Computed values

We ran r2SCAN with spin–orbit coupling on holes in HgBeS2 (space group I-42d) and found that its thermoelectric power at 900 K and a carrier density of 1e+18 cm⁻³ is 757 μV K⁻¹, its thermoelectric power at 900 K and a carrier density of 1e+19 cm⁻³ is 559 μV K⁻¹, its thermoelectric power at 900 K and a carrier density of 1e+20 cm⁻³ is 364 μV K⁻¹ and its thermoelectric power at 900 K and a carrier density of 1e+21 cm⁻³ is 183 μV K⁻¹.

We ran HSE06 hybrid DFT on SmPdAs (space group P63mc) and found that its ni at 300 K is 2.7e+20 cm⁻³, its ni at 600 K is 3.4e+20 cm⁻³ and its ni at 900 K is 4.3e+20 cm⁻³.